Calculated properties

## orthorhombic CoGa₂Sr (Cmcm)
r²SCAN results
average Bader volume of Sr: 20.1 Å^3
average Bader volume of Co: 17.2 Å^3
average Bader volume of Ga: 22.5 Å^3

## tetragonal AmBi₂IO₄ (P4/mmm)
r²SCAN results
average Bader volume of Bi: 20.7 Å^3
average Bader volume of Am: 17.1 Å^3
average Bader volume of O: 13.4 Å^3
average Bader volume of I: 40.7 Å^3

## cubic AgSnSr₂ (Fm3̄m)
r²SCAN results
average Bader volume of Sr: 21.1 Å^3
average Bader volume of Ag: 35.2 Å^3
average Bader volume of Sn: 47.9 Å^3

## Rb3Y3PuTe8 (R-3m)
r2SCAN+rVV10 results
average Bader volume of Rb: 30.2 Å^3
average Bader volume of Y: 16.5 Å^3
average Bader volume of Pu: 22.3 Å^3
average Bader volume of Te: 50.4 Å^3

## hexagonal Ca₃Sb₃Sr₂ (P6₃/mcm)
r2SCAN+rVV10 results
average Bader volume of Sr: 20.3 Å^3
average Bader volume of Ca: 19.3 Å^3
average Bader volume of Sb: 54.8 Å^3

## Ti2Ni2Sn (Cmmm)
r²SCAN results
average Bader volume of Ti: 10.8 Å^3
average Bader volume of Ni: 15.0 Å^3
average Bader volume of Sn: 25.0 Å^3

## triclinic BaCuO₈Se₂ (P1̄)
r2SCAN+U results
average Bader volume of Ba: 24.3 Å^3
average Bader volume of Cu: 9.1 Å^3
average Bader volume of Se: 8.2 Å^3
average Bader volume of O: 14.5 Å^3

## Rh3AuAl4 (P4/mmm)
r²SCAN results
average Bader volume of Rh: 22.0 Å^3
average Bader volume of Au: 23.4 Å^3
average Bader volume of Al: 5.5 Å^3

## tetragonal IrRh₅ (P4/mmm)
r²SCAN results
average Bader volume of Rh: 13.6 Å^3
average Bader volume of Ir: 14.7 Å^3

## orthorhombic Ga₄La₃Pd₄ (Immm)
r²SCAN results
average Bader volume of La: 21.6 Å^3
average Bader volume of Pd: 23.0 Å^3
average Bader volume of Ga: 17.2 Å^3

## disodium rhodizonate (C₃NaO₃)
r²SCAN results
average Bader volume of Na: 8.7 Å^3
average Bader volume of C: 7.1 Å^3
average Bader volume of O: 16.6 Å^3

## tetragonal As₂CsIr₂ (I4/mmm)
r²SCAN results
average Bader volume of Cs: 34.1 Å^3
average Bader volume of Ir: 20.6 Å^3
average Bader volume of As: 22.6 Å^3

## cubic CCaRh₃ (Pm3̄m)
r²SCAN results
average Bader volume of Ca: 11.2 Å^3
average Bader volume of Rh: 17.2 Å^3
average Bader volume of C: 7.7 Å^3

## hexagonal PtSe₂Ti₆ (P6̄2m)
r²SCAN results
average Bader volume of Ti: 12.2 Å^3
average Bader volume of Pt: 26.7 Å^3
average Bader volume of Se: 23.4 Å^3

## PbBiF7 (P21)
r²SCAN results
average Bader volume of Pb: 13.1 Å^3
average Bader volume of Bi: 15.9 Å^3
average Bader volume of F: 15.9 Å^3

## rhombohedral Cu₉In₂Zr (R3̄m)
r²SCAN results
average Bader volume of Zr: 14.9 Å^3
average Bader volume of Cu: 13.0 Å^3
average Bader volume of In: 18.1 Å^3